Calculated properties

Formula  Space group  System  Method  Quadrupole coupling eQVzz/h of ⁶⁷Zn [MHz]  Net spin on the atom (in its Voronoi cell) [electrons]
wurtzite ZnO  #186  nearest-neighbor V(Zn)–In(Zn) pair, charge +1, spin 1, about Cs symmetry, nucleus: Zn with 4 O at 1.94 to 2.00 Å, 2.0 Å from the atom with the most spin, mean of 2 alike, the higher in isotropic coupling's size of 2 such  r2SCAN on HSE06 geometries  13.8  0.014